{"formula": "amorphous AlOF", "case": "ligand transfer F* + Hhfac → hfac* + HF, which hands hfac to a top Al atom (originally bonded to 4 F and 2 O), 1.39 nm² cell", "xc": "r²SCAN+rVV10", "remark": "one site of one small amorphous model; the starting site has a lower form", "zero-point correction to the adsorption energy before reaction [eV]": 0.01, "zero-point correction to the reaction energy (from the separated reactants to the separated products) [eV]": -0.11}
{"formula": "alpha-quartz silicon dioxide", "sg": "No. 154", "case": "Ga_Si–As_Si, charge +1, spin 1/2, about C1 symmetry, nucleus: O with 1 Si at 1.60 Å and 1 Ga at 1.75 Å, 3.01 Å from the atom with the most spin", "xc": "HSE", "remark": "HSE06, which gave the structure, may spread the hole too far", "isotropic ¹⁷O hyperfine coupling a [MHz]": 0.00, "axial ¹⁷O hyperfine coupling b (A∥ = a + 2b) [MHz]": -4.57, "quadrupole coupling eQVzz/h of ¹⁷O [MHz]": -5.52, "field-gradient asymmetry η": 0.53, "net spin on the atom (in its Voronoi cell) [electrons]": 0.024, "net p spin on the atom (in its PAW sphere) [electrons]": 0.022}
{"formula": "freestanding (110)-oriented tetragonal Hf₀.₅Zr₀.₅O₂ (P42/nmc) thin film with a thickness of 2 cation layers", "case": "indexed on a 3.6 × 3.6 × 5.2 Å cell, Hf and Zr in alternate planes, in-plane lattice relaxed, with areas as cut, bare", "xc": "one-shot HSE06 on r²SCAN+rVV10 orbitals and geometries", "remark": "not checked against measurements", "energy of the crystal that it was cut from relative to the bulk monoclinic (P21/c) phase [meV per cation]": 125.9}
{"formula": "clean monoclinic HfO₂(1̄11) surface", "case": "surface Hf atom (bonded to 6 O, and to O of the adsorbate; 1.3 Å below the adsorbate-free surface's top heavy atom) beside intact adsorbed AlMe2(OiPr), coverage 0.76 per nm²", "xc": "HSE06 ΔSCF on r²SCAN+rVV10 geometries", "remark": "its lab check passed, but had no case like this; less sure for a transition metal in a compound", "core-level Hf 4f7/2 binding-energy shift (relative to the substrate's own line) [eV]": 0.08}
{"formula": "the aqueous cleavage of the Si-Ge bond of SiH2(OH)-GeH3 (a cluster model of SiGe) by F⁻ with NH4⁺", "case": "3 further explicit waters, etchant at 1 mol/L, its parts already together, associative path", "xc": "ωB97M-V/C-PCM//B3LYP-D4", "remark": "this method missed its lab check; the change with temperature is unreliable; ωB97M-V's barriers for Ge and SiGe are far above those from measured etch rates", "log10 of the Eyring rate per bond in s⁻¹ (80 °C, 1 mol/L of preassociated etchant)": 5.6}
{"formula": "V_S near the a-HfO₂/1L-WS₂ interface", "case": "1.5 Å into the monolayer WS2 from interface 2, total charge +1, reaction: H in the S vacancy → the vacancy + H on a nearby anion", "xc": "HSE06+D3(BJ)", "remark": "one path at one site in one model; not checked against measurements", "forward barrier [eV]": 1.89}
{"formula": "amorphous InGaO_x (In/Ga = 3/1)", "case": "O atom (bonded to 4 In; 3.41 Å from the defect) at an O vacancy with one H 2.6 Å away (charge -1; as H on metal; the missing O was bonded to 3 In; the metals nearest to the vacant site are In at 1.6 Å, In at 2.2 Å, In at 2.5 Å, In at 2.8 Å and Ga at 3.0 Å)", "xc": "HSE06 on r²SCAN geometries", "remark": "such values missed their lab check; a learned potential made the glass; it may ionize in a larger cell; metals trap two of the electrons, and in HSE06 such forms are almost never as stable as charge +1", "quadrupole coupling C_Q of ¹⁷O [MHz]": -1.64}
{"formula": "additional F atom in a-Hf₄₁Si₁₁N₄₈", "case": "mean over cells, without zero-point energy", "xc": "PBEsol on rescaled r²SCAN geometries", "remark": "not checked against measurements; for H in metallic glasses such barriers are mostly above the measured ones; a learned potential made the glass", "activation energy of permeation (per atom, from F2 gas) [eV]": -2.40}
{"formula": "reaction Ru(C6H6)(chd)* → Ru(C6H6)* + chd* on Al-terminated RuAl(100) precovered with 4.3 C2H5 per nm²", "case": "1.61 nm² cell, chd: 1,3-cyclohexadiene", "xc": "rev-vdW-DF2", "remark": "this method missed its lab check on clean surfaces' barriers; only an estimate, as no saddle converged", "activation barrier from the adsorbed reactant [eV]": 5.25, "energy of the transition state relative to the gas-phase reactant [eV]": 4.73}
{"formula": "amorphous InGaO_x (In/Ga = 1/5)", "case": "Ga atom (bonded to 4 O; to 5 O without the defect; 2.08 Å from the defect) at an O vacancy with one H 3.2 Å away (charge -1; as H on metal; the missing O was bonded to 3 Ga; the metals nearest to the vacant site are Ga at 1.6 Å, In at 1.8 Å, Ga at 2.1 Å, Ga at 3.1 Å and Ga at 3.4 Å)", "xc": "r²SCAN", "remark": "not checked against measurements; a learned potential made the glass; metals trap two of the electrons, and in HSE06 such forms are almost never as stable as charge +1; without the cell's charged background, about 0.2 eV higher per unit of positive charge; with the core hole its sign may differ", "initial-state Ga 1s binding-energy shift (relative to its element's mean in the defect-free film) [eV]": 0.64, "initial-state Ga 1s binding-energy shift (relative to the same atom without the defect) [eV]": 0.16}
{"formula": "a-InGaZnO₄ (low density, 4.75 g/cc)", "case": "Ga atom (bonded to 4 O; 3.83 Å from the defect) at an O vacancy holding one H (charge +1; as H on metal; the missing O was bonded to 2 In and 1 Ga; nearest metals Ga at 1.7 Å, In at 2.2 Å, In at 2.3 Å, Ga at 3.0 Å and Zn at 3.1 Å)", "xc": "HSE06 on r²SCAN geometries", "remark": "such values missed their lab check; a learned potential made the glass", "quadrupole coupling C_Q of ⁷¹Ga [MHz]": 14.0}
{"formula": "gaseous InMe3(NMe3)", "case": "name: trimethyl(trimethylamine)indium", "xc": "G0W0@ωB97X-D3(BJ)//ωB97X-D3(BJ)", "binding energy of occupied level 1 (counted from the highest, with levels of like energy grouped) [eV]": 8.6}
{"formula": "transition state of the gas-phase ligand exchange Sn(CH3)4 + Si(CH3)3(N(CH3)2) → Sn(N(CH3)2)(CH3)3 + Si(CH3)4", "case": "singlet path", "xc": "ωB97X-D3(BJ)", "magnitude of the imaginary frequency [cm-1]": 195, "total Hirshfeld charge on the first reactant's atoms [e]": -0.05}
{"formula": "H₃O⁺-assisted Si–C bond cleavage by HF in the low-k organosilicate cluster model Si(OSiH₃)₂(OH)-CH₃ in aqueous solution", "case": "3 further explicit waters, etchant at 1 mol/L, its parts already together, associative path", "xc": "ωB97M-V/SMD//B3LYP-D4", "remark": "this method missed its lab check", "gas-phase electronic part of the Gibbs energy barrier at 25 °C [kJ/mol]": 52.2, "continuum solvation part of the Gibbs energy barrier at 25 °C [kJ/mol]": 50.3, "zero-point part of the Gibbs energy barrier at 25 °C [kJ/mol]": 4.8, "thermal enthalpy part of the Gibbs energy barrier at 25 °C [kJ/mol]": 0.4, "entropic (-TΔS) part of the Gibbs energy barrier at 25 °C [kJ/mol]": 56.8}
{"formula": "(100)-oriented TiN with 8.4 × 10¹⁴ oxygen atoms/cm² added to its bare surface", "case": "recoil ejection of O from the surface, kick along the outward normal to the O atom, which has 2 O-Ti bonds to the surface and is outermost, 0.71 nm² cell at 0 K, one trajectory after a recoil of 11.04 eV", "xc": "r²SCAN molecular dynamics", "rise of the O (at 4.76 fs) [Å]": 0.54, "rise of the O (at 10.06 fs) [Å]": 1.07, "rise of the O (at 15.3 fs) [Å]": 1.51, "rise of the O (at 22.61 fs) [Å]": 2.03, "rise of the O (at 31.05 fs) [Å]": 2.55, "rise of the O (at 40.64 fs) [Å]": 3.05}
{"formula": "gas-phase conversion of Sn(CH₃)(OH)₃ to Sn(OH)₄ via protonolysis by H₂O with release of CH₄", "xc": "ωB97X-D3(BJ)", "reaction entropy at 298 K and 1 bar [J/(mol K)]": -14.7, "zero-point contribution to the reaction enthalpy [kJ/mol]": 1.5}
{"formula": "interstitial Tl in amorphous Al₂O₃", "case": "mean over cells' lowest sites", "xc": "DD-PBE0 on r²SCAN geometries", "remark": "not checked against measurements; a learned potential made the glass; charge or spin leaves the guest in some cells; an electronic state is unsure", "transition level above valence band (+1/0) [eV]": 6.07}
{"formula": "charge-compensated Ca-doped tetragonal Hf₀.₇₅Zr₀.₂₅O₂ (P42/nmc) with Ca on 3.12% of cation sites and vacancies on 1.56% of O sites", "case": "stress-free, one quasi-random Hf23Zr8CaO63 cell", "xc": "GGA-PBEsol", "remark": "not checked against measurements", "shortest edge of the pseudocubic cell [Å]": 5.063, "middle edge of the pseudocubic cell [Å]": 5.064, "longest edge of the pseudocubic cell [Å]": 5.161}
{"formula": "unsupported (111) thin film of fluorite-structured CeO₂ (Fm-3m) with 5 cation layers", "case": "in-plane lattice relaxed, with areas as cut, bare", "xc": "PBEsol on r²SCAN+rVV10 geometries", "remark": "not checked against measurements", "surface energy (mean of both faces) [J/m²]": 0.74, "energy relative to the bulk cubic (fluorite, Fm-3m) phase [meV per cation]": 235.0, "magnitude of the difference between its faces' vacuum levels [eV]": 0.01}
{"formula": "trigonal Al₃Ni₂", "sg": "No. 164", "experiment": "formation enthalpy -282.4 kJ/mol (hexagonal, 298 K)", "xc": "r²SCAN", "formation energy [eV per atom]": -0.64}
{"formula": "initially bare Ta(110), after adsorbing 19.6 O per nm²", "case": "reaction 1/2 O2(g) → O(surface), 0.92 nm² cell", "xc": "rev-vdW-DF2//r²SCAN+rVV10", "remark": "r2SCAN+rVV10 missed its lab check; a rebuilt layer, which a real surface needn't reach", "mean reaction energy (from zero up to this coverage) [eV]": -4.62, "mean reaction energy (from 13.0 per nm² up to this coverage) [eV]": -4.47}
{"formula": "gas-phase dissociative ionization e⁻ + PtHMe(cod) → PtH(cod) + CH3⁺ + 2 e⁻", "case": "cod: 1,5-cyclooctadiene", "xc": "ωB97M-V//ωB97X-D3(BJ)", "remark": "not checked against measurements", "thermochemical threshold energy at 0 K [eV]": 12.82}
{"formula": "cubic RuSi (ruthenium monosilicide)", "sg": "No. 221", "case": "Co in solid solution, rich limits set by the pure elements or spontaneous vacancies, ignoring other compounds", "xc": "optB86b-vdW on r²SCAN geometries", "remark": "not checked against measurements; a structure wasn't relaxed in its final electronic state", "equilibrium activation energy of diffusion as an interstitial, from its most stable site (Ru-rich) [eV]": 5.20, "equilibrium activation energy of diffusion as an interstitial, from its most stable site (Si-rich) [eV]": 5.80}
{"formula": "isolated Ru adatom on Pt(111) covered with 0.25 ML of C", "xc": "r²SCAN+rVV10", "remark": "not checked against measurements; the search for paths was incomplete; a lower route may have been missed; the program warned about an electronic state; the added element's arrangement is assumed", "hopping diffusion barrier in the easiest direction [eV]": 1.207}
{"formula": "a shorted capacitor of wurtzite Zn0.67Mg0.33O (0001) between Ir-ended IrAl(001) electrodes", "case": "8 cation planes thick, ordered alloy with zigzag chains of the rarer cation, CsCl-type IrAl strained to fit the film, abrupt single-domain model", "xc": "PBEsol on r²SCAN+rVV10 geometries", "remark": "the same calculation in HSE06 missed its lab check; the electrode is strained by up to 6.2%; a band edge is near the Fermi level in r2SCAN+rVV10, so carriers may spill into the film", "electron barrier (interface that the polarization points away from) [eV]": -0.28, "electron barrier (interface that the polarization points toward) [eV]": 0.45, "hole barrier (interface that the polarization points away from) [eV]": 1.89, "hole barrier (interface that the polarization points toward) [eV]": 1.16}
{"formula": "H-decorated O vacancy near the interface of amorphous SiO₂ on amorphous InGaZnO₄", "case": "3.1 Å into the amorphous InGaZnO4 from interface 2", "xc": "r²SCAN", "remark": "one site in one model; a lower structure may be missing; the passivant doesn't stay bonded at the defect; its depth differs with its charge; not checked against measurements", "binding energy (positive if bound) relative to a free H atom (charge +2 before and after) [eV]": 2.63}
{"formula": "rutile stannic oxide", "case": "C_O, net spin 1 μB at charge +3 and 0 μB at charge +2", "xc": "r²SCAN", "remark": "it has rearranged away from the named sites; the same atoms are lower as another defect; this method missed its lab check", "transition level above valence band (+3/+2) [eV]": 1.20, "transition level below conduction band (+3/+2) [eV]": 0.58}
{"formula": "Ta2N", "sg": "P-31m", "case": "V on Ta's site", "xc": "r²SCAN", "remark": "not checked against measurements", "solution energy (against bulk V and bulk Ta) [eV]": 0.19}
{"formula": "elementary step Al(CH₃)₂Cl(ads) + CuCl(ads) → Al(CH₃)₂Cl₂(ads) + Cu(ads) on θ-CuAl₂(101) (Al/Cu termination)", "xc": "optB88-vdW//rev-vdW-DF2", "remark": "this method puts whole depositions too far uphill", "reaction energy (each species adsorbed separately) [eV]": 0.15}
{"formula": "clean ZrN(100) surface", "case": "etch step *Zr + *NH2 + HF(g) → *Zr-F + NH3(g) (HF turning NH2 into NH3; once the site has reacted with 2 HF), 1.36 nm² cell", "xc": "r²SCAN+rVV10", "Bader charge of the reacting N atom at the transition state [e]": -1.40, "Bader charge of the reacting F atom at the transition state [e]": -0.78, "Bader charge of the reacting H atom at the transition state [e]": 0.73}
{"formula": "β-Ga2O3", "sg": "C2/m", "case": "Hf on Ga's site next to interstitial O, charge 0, spin 1/2, on the Ga site with 6 O at a mean 2.00 Å, about C1 symmetry, nucleus: O with 2 Ga at 1.86 to 1.92 Å, 1 Hf at 2.05 Å and 1 O at 2.05 Å, 2.05 Å from the atom with the most spin", "xc": "HSE", "remark": "this charge is never the stable one", "net p spin on the atom (in its PAW sphere) [electrons]": 0.232}
{"formula": "orthorhombic ZnMgO₂", "sg": "No. 26", "case": "K_Mg, an ordered alloy", "xc": "HSE", "remark": "not checked against measurements", "zero phonon line (electron capture at charge 0) [eV]": 2.94, "relaxation energy (electron capture at charge 0) [eV]": 0.96, "mean phonon energy (electron capture at charge 0) [meV]": 51, "lower bound on the Huang Rhys factor (electron capture at charge 0)": 19.0, "classical barrier to nonradiative capture (electron capture at charge 0) [eV]": 1.02, "emission peak if radiative (electron capture at charge 0) [eV]": 1.98}